[DD-RSH-CAM] anatase TiO2 (space group I41/amd), interstitial Cu: nearest-neighbour Cu–O distance, charge state +3 = 1.78 angstrom, nearest-neighbour Cu–O distance, charge state +2 = 1.89 angstrom, nearest-neighbour Cu–O distance, charge state +1 = 2.00 angstrom
[HSE06] ferroelectric lithium niobate, Cu_Li: nearest-neighbour Cu–O distance, charge state +1 = 2.00 angstrom, copper displacement from the lattice site in the +1 charge state = 0.11 angstrom, nearest-neighbour Cu–O distance, charge state 0 = 2.00 angstrom, copper displacement from the lattice site in the 0 charge state = 0.61 angstrom
[DD-RSH-CAM] cubic perovskite strontium titanate, Cu_Ti (remark: this charge state isn't settled): nearest-neighbour Cu–O distance, charge state -2 = 2.00 angstrom, copper displacement from the lattice site in the -2 charge state = 0.00 angstrom
[HSE06] polar orthorhombic hafnium oxide (space group Pca2₁), Cu_Hf: nearest-neighbour Cu–O distance, charge state +4 = 1.78 angstrom, copper displacement from the lattice site in the +4 charge state = 1.07 angstrom, nearest-neighbour Cu–O distance, charge state +3 = 1.78 angstrom, copper displacement from the lattice site in the +3 charge state = 0.99 angstrom, nearest-neighbour Cu–O distance, charge state +1 = 1.90 angstrom, copper displacement from the lattice site in the +1 charge state = 0.45 angstrom
[DD-RSH-CAM] bromellite (beryllium oxide), Cuᵢ: nearest-neighbour Cu–O distance, charge state +3 = 1.84 angstrom, nearest-neighbour Cu–O distance, charge state +2 = 1.86 angstrom, nearest-neighbour Cu–O distance, charge state +1 = 1.81 angstrom, nearest-neighbour Cu–O distance, charge state -1 = 1.83 angstrom
[HSE06] corundum-type gallium oxide, Cu_Ga: nearest-neighbour Cu–O distance, charge state -1 = 1.96 angstrom, copper displacement from the lattice site in the -1 charge state = 0.04 angstrom, nearest-neighbour Cu–O distance, charge state -2 = 1.95 angstrom, copper displacement from the lattice site in the -2 charge state = 0.58 angstrom
[DD-RSH-CAM] B-tantalum pentoxide (space group C2/c), Cu_Ta: nearest-neighbour Cu–O distance, charge state +1 = 1.88 angstrom, copper displacement from the lattice site in the +1 charge state = 0.51 angstrom, nearest-neighbour Cu–O distance, charge state 0 = 1.89 angstrom, copper displacement from the lattice site in the 0 charge state = 0.45 angstrom, nearest-neighbour Cu–O distance, charge state -3 = 1.92 angstrom, copper displacement from the lattice site in the -3 charge state = 0.10 angstrom
[DD-RSH-CAM] monoclinic zirconia, Cu_Zr: nearest-neighbour Cu–O distance, charge state +3 = 1.76 angstrom, copper displacement from the lattice site in the +3 charge state = 0.92 angstrom, nearest-neighbour Cu–O distance, charge state +1 = 1.91 angstrom, copper displacement from the lattice site in the +1 charge state = 0.60 angstrom, nearest-neighbour Cu–O distance, charge state 0 = 1.88 angstrom, copper displacement from the lattice site in the 0 charge state = 0.57 angstrom
[HSE06] wurtzite zinc oxide, Cuᵢ: nearest-neighbour Cu–O distance, charge state +2 = 1.95 angstrom, nearest-neighbour Cu–O distance, charge state +1 = 1.79 angstrom